First-principles data

According to optPBE-vdW, Ag2In2SeTe3 in C2 has a formation enthalpy of -0.3 eV/atom.

At the optB88-vdW level, In4BSb5 in Imm2, No. 44 (remark: doubtful: it includes the strain energy of another functional's geometry) shows a formation enthalpy of 0.1 eV/atom.

At the PET-OMat-S (machine-learned potential) level, InAg2Hf in P2/m, No. 10 shows a formation enthalpy of 0.0 eV/atom.

According to PBEsol, IrTaGe in P-6m2, No. 187 has a formation enthalpy of -0.5 eV/atom.